Si0.5Ge0.5(100)-(2×1), with one Cl on each dimer atom, etch step (*Ge)2(*GeCl)SiCl + Cl(g) → (*Ge)(*GeCl)SiCl2 + *Ge• (Cl• breaking the Si-Ge back bond, from the Si side), site with one Si atom initially bonded to one Cl (2.04 Å) and three Ge (2.38, 2.39, 2.46 Å), 1.22 nm² surface cell / rev-vdW-DF2//r2SCAN+rVV10 (remark: r2SCAN+rVV10 missed its lab check on barriers; one random arrangement of the alloy; semilocal DFT tends to lower or remove radicals' barriers; the saddle may be that of another motion; without the halogen atom's spin-orbit coupling) / TS energy relative to separated reactants: -0.41 eV
homogeneous gas-phase protolytic reaction between Ta(CH3O)2(OH)3 and H2O producing Ta(CH3O)(OH)4 and CH3OH / CCSD(T)//ωB97X-D3(BJ) (remark: the same calculation in ωB97M-V missed its lab check on activation energies; the saddle lies below the separated products; its basis overbinds saddles with such heavy atoms, so the barrier is probably too low) / enthalpy of activation at 298 K (singlet pathway, from separated reactants): -10.2 kJ/mol
dissociation of adsorbed TaCl into adsorbed Ta and Cl on Si-terminated TaSi2(10-12) precovered with 5.2 Cl per nm², slab area 1.53 × 10⁻¹⁴ cm² per cell / optB88-vdW//rev-vdW-DF2 (remark: the same calculation in rev-vdW-DF2 missed its lab check on clean surfaces' barriers; the barrier may be too high, as the path starts above the reactants' lowest state; the saddle has no imaginary mode on a rigid slab; the surface itself rearranges; the layer rearranges into a higher form than its reference, and a lower one may exist; the barrier may be too low, as DFT didn't follow the whole path) / TS energy shift, covered minus clean surface, gas-referenced: 2.13 eV
NH2/NH-terminated β-Si3N4(0001) (6.0 and 6.0 nm⁻², respectively), reaction N-H* + InEt3 → N-InEt2* + C2H6 (first ligand exchange), simulation box cross-sectional area: 1.50 nm2 / r2SCAN+rVV10 / TS bond length of the new H-C bond: 1.44 Å / TS bond length of the new In-N bond: 2.24 Å / TS bond length of the scissile N-H bond: 1.33 Å / TS bond length of the scissile In-C bond: 2.48 Å / TS imaginary frequency (lower bound): 1476 1/cm
the third transition state in the aqueous cleavage of the Si-O bond of Si(OH)F2-OSiH3 (a cluster model of SiO2) by HF, 6 further explicit waters, etchant at 1 mol/L, associative path; at this point: Si-O breaks / ωB97M-V/SMD//B3LYP-D4 / Wiberg bond index (WBI) for the Si-O bond to the departing group: 0.12 / net atomic charge of the silicon centre from intrinsic atomic orbitals: 2.08 e / q_IAO(leaving O): -0.90 e
amorphous oxide with a metal composition of In:Ga:Zn = 3:2:1, Zn atom (bonded to 4 O; 3.39 Å from the defect) at an O vacancy holding one H (charge -1; as H on metal; the missing O was bonded to 2 In and 1 Ga; nearest metals In at 1.9 Å, In at 2.1 Å, Ga at 2.4 Å, Ga at 3.3 Å and Ga at 3.4 Å) / DFT (r2SCAN) (remark: not checked against measurements; a learned potential made the glass; it may ionize in a larger cell; metals trap two of the electrons, and in HSE06 such forms are almost never as stable as charge +1; without the cell's charged background, about 0.2 eV higher per unit of positive charge; with the core hole its sign may differ) / Zn 1s BE shift (initial state only) vs. mean Zn BE of the defect-free film: 0.22 eV / Zn 1s binding energy shift in the initial-state approximation, relative to the same atom without the defect: 0.07 eV
silicon carbodiimide nitride (Si2CN4) (space group Aea2), Y incorporated on the C sublattice (Y_C) / DFT (r2SCAN) / μ_Y in the PAW sphere at defect charge state q = 0: -0.07 μ_B
SiO2 on InGaZnO4 (both amorphous), In atom (bonded to 5 O at 2.09 to 2.17 Å and 1 F at 2.21 Å; bonded to the added F; 4.4 Å into the amorphous InGaZnO4 from the interface) at an O vacancy with added H and F (charge +2; 2.9 Å into the amorphous InGaZnO4 from the interface) in a stack / hybrid DFT (HSE06) (remark: one small model of the interface; includes a wider rearrangement of the stack) / In IAO charge (ground state): 1.24 e